VCrFe4Pt18 intermetallic [I4/mmm, No. 139], -2.4% biaxial strain in the (001) plane
functional: DFT-PBEsol
remark: not the ground state
(001) out-of-plane strain: 2.680 %

Sc4Hf2TlIn intermetallic [P4/mmm, No. 123], -0.75% biaxial strain in the (001) plane
functional: DFT-r2SCAN
(001) out-of-plane strain: 1.075 %

YbScRh2Te2 [P-4m2], -0.5% biaxial strain in the (001) plane
functional: DFT-r2SCAN
(001) out-of-plane strain: 0.430 %

hafnium zirconium nitride (HfZr4N5) [I4/mmm, No. 139], +1.2% biaxial strain in the (001) plane
functional: DFT-r2SCAN
(001) out-of-plane strain: -0.605 %

Ti4NiRh [P4/mmm], -2% biaxial strain in the (001) plane
functional: DFT-r2SCAN
(001) out-of-plane strain: 2.488 %

Au4Zn2Al intermetallic [I4/mmm, No. 139], +0.8% biaxial strain in the (001) plane
functional: DFT-r2SCAN
(001) out-of-plane strain: -1.363 %

calcium titanium lead oxide (CaTiPb2O6) [P4mm, No. 99], +1.5% biaxial strain in the (001) plane
functional: DFT-r2SCAN
(001) out-of-plane strain: -3.786 %

BaMgCu intermetallic [P4/nmm, No. 129], -2% biaxial strain in the (001) plane
functional: DFT-r2SCAN
(001) out-of-plane strain: 2.604 %

titanium oxide (Ti4O5) [I4/m, No. 87], +2% biaxial strain in the (001) plane
functional: DFT-r2SCAN
(001) out-of-plane strain: -0.918 %

Pd9NiAg2 intermetallic [P4/mmm, No. 123], -1% biaxial strain in the (001) plane
functional: DFT-PBEsol
(001) out-of-plane strain: 1.427 %

MgMnSe2 [P-4m2], +2% biaxial strain in the (001) plane
functional: DFT-PBEsol
(001) out-of-plane strain: -3.141 %

platinum indium germanide (Pt5InGe) [P4/mmm, No. 123], -1.5% biaxial strain in the (001) plane
functional: DFT-r2SCAN
(001) out-of-plane strain: 1.796 %